When KTeOF<sub>5</sub> (P4/nmm, No. 129) is calculated with r2SCAN, the net magnetization is 0.00 μ_B/atom.
When the Li-Ba-Cu-Ag compound LiBa<sub>3</sub>Cu<sub>5</sub>Ag (P2<sub>1</sub>/m, No. 11) is calculated with r2SCAN, the mass per unit volume is 5.59 g/cm³, the energy relative to competing phases is 96 meV atom⁻¹, the E<sub>coh</sub> per atom is 2.99 eV atom⁻¹ and the DOS at E<sub>F</sub> is 0.47 per eV per atom.
When Sr<sub>6</sub>C (strontium carbide) (Pnma, No. 62) is calculated with r2SCAN+D3 (remark: the magnetic order is undecided), the largest atomic magnetic moment is 0.02 μB, the magnetization is 0.01 T and the magnitude of the spin polarisation P at the Fermi energy is 14 %.
When the Nb-Co-Al compound NbCoAl (Cmcm, No. 63) is calculated with r2SCAN, the volume per atom is 14.2 Å³ per atom.
When MgGe<sub>3</sub>O<sub>7</sub> (P-1, No. 2) is calculated with r2SCAN, the calculated bandgap energy is 2.82 eV.
When NaNi<sub>2</sub>AlO<sub>6</sub> (sodium nickel aluminum oxide) (P1, No. 1) is calculated with r2SCAN+U+rVV10, the net magnetization is 0.00 μ_B/atom.
When GdHf<sub>3</sub>Ti<sub>8</sub>O<sub>23</sub>F (P1, No. 1) is calculated with r2SCANh, the calculated minimum direct energy gap is 4.61 eV, the mass per unit volume is 5.79 g/cm³ and the energy relative to competing phases is 36 meV atom⁻¹.
When a neutral vacant O site in Sr<sub>9</sub>Fe<sub>5</sub>WO<sub>21</sub> (strontium iron tungsten oxide) (C2/m, No. 12) (O-rich) is calculated with r2SCAN+U, the defect formation energy is 0.56 eV.